DFT results

1. (2×1) reconstruction of clean Si(001), band of the antisymmetric Sn-H stretch of SnH3 bonded to Si (one mode per cell) at the reacting site after the step SnH4(g) → SnH3* + H* (at the two atoms of one dimer (bare Si and bare Si)), supercell cross-section 2.4 nm²: r2SCAN+rVV10 (remark: the product may have lower forms) average length of the bonds undergoing the stretching vibration 1.709 Å, Cartesian spring constant between the bonded atoms along the internuclear axis 12.7 eV/Å²
2. α-cristobalite SiO₂(101) surface with 4.9 single silanol groups per nm², band of the Si-I stretch of I bonded to Si (mixed with the skeletal bend at SiH2 bonded to I and O; one mode per cell) at the reacting site after the step O-H* + SiH2I2 → O-SiH2I* + HI, supercell cross-section 1.6 nm²: DFT-PBEsol (remark: the product may have lower forms) average length of the bonds undergoing the stretching vibration 2.470 Å